Computed values

Formula	Case	Functional	Remark	Result
substrate-free Hf0.5Zr0.5O2 film 6 cation layers thick, cut parallel to the (001) plane of the monoclinic P21/c crystal	Hf and Zr in alternate planes, 2×1 cell, bare, doped with 2 Gd for Hf and 1 O vacancy per 53 Å² cell, dopants in the second cation layer at the face with the lower vacuum level before doping	r²SCAN on r²SCAN+rVV10 geometries	not checked against measurements; includes a lasting rearrangement of the host	doping reaction energy (reactant: bixbyite Gd2O3, by-product: monoclinic HfO2) 0.556 eV per Gd; change in vacuum level difference upon doping (initially higher-E_vac face minus initially lower-E_vac face) 0.58 eV
isolated slab with 6 metal-atom layers built from bulk P42/nmc HfO2 in the (101) orientation	indexed on a 3.6 × 3.6 × 5.2 Å cell, with 2 H2O taken up on each face, doped with 2 Gd for Hf and 1 O vacancy per 45 Å² cell, dopants in the middle layers	r²SCAN+rVV10	not checked against measurements; the doped film is only metastable	doping reaction energy (reactant: bixbyite Gd2O3, by-product: monoclinic HfO2) -0.442 eV per Gd